Simulation summary

formula	space group	method	remark	energy of mixing from Ca2Sc3Se6 and Ca2Al3Se6 in the C2/m structure [meV/atom]
Ca2Sc2AlSe6	C2/m	AM05	doubtful: it includes the strain energy of another functional's geometry	6.086